DFT results

Compound & Symmetry & Case & Functional & Remark & Result \\
\hline
MoOSe & P2$_1$3 & neutral Vac$_{\mathrm{Se}}$, supercell of 24 atoms & r2SCAN+rVV10 & doubtful: the average over energy may be far from the value at the Fermi level itself, and can even change the other way & density of states within about 0.4 eV of the Fermi level 0.599 states/eV per atom \\
RuPd$_2$NiGe$_2$ & P$\bar{4}$m2 & - & PBE & doubtful & density of states within about 0.4 eV of the Fermi level 0.749 states/eV per atom \\
CoRuCuAl & I$\bar{4}$m2 & Fe$_{\mathrm{Cu}}$, 1 out of 8 & PBEsol & - & density of states within about 0.4 eV of the Fermi level 1.021 states/eV per atom; spin polarisation near the Fermi level -20.18 %; largest spin moment on one atom 1.737 μB \\
alpha-MoB2 & P6/mmm & neutral Mo vacancy, 24-atom cell & r²SCAN & - & density of states within about 0.4 eV of the Fermi level 0.437 states/eV per atom \\
Hf$_6$NiSb$_2$ & P$\bar{6}$2m & Bi$_{\mathrm{Sb}}$, doped with 25% bismuth & PBE & - & density of states within about 0.4 eV of the Fermi level 0.617 states/eV per atom \\
ZrOs2 & P63/mmc & - & r²SCAN & - & density of states within about 0.4 eV of the Fermi level 0.866 states/eV per atom \\
In$_3$Te$_4$ & R$\bar{3}$m & P$_{\mathrm{Te}}$ (3-fold site), 1 out of 16 & optB88-vdW & doubtful: the average over energy may be far from the value at the Fermi level itself, and can even change the other way & density of states within about 0.4 eV of the Fermi level 0.257 states/eV per atom \\
Sr$_2$ZrRuO$_6$ & I4/m & - & PBEsol & - & density of states within about 0.4 eV of the Fermi level 0.294 states/eV per atom; spin polarisation near the Fermi level -60.66 %; largest spin moment on one atom 1.058 μB \\
Li4AgCuBi2 & R3m & - & LDA (VWN) & - & density of states within about 0.4 eV of the Fermi level 0.083 states/eV per atom \\
Ca$_6$BiSiN$_2$ & Fm$\bar{3}$m & - & r2SCAN+rVV10 & - & density of states within about 0.4 eV of the Fermi level 0.510 states/eV per atom \\
Ti$_3$WSi$_8$ & C2 & - & PW91+U & - & density of states within about 0.4 eV of the Fermi level 0.393 states/eV per atom \\
K & Im-3m & - & rSCAN & - & density of states within about 0.4 eV of the Fermi level 0.757 states/eV per atom \\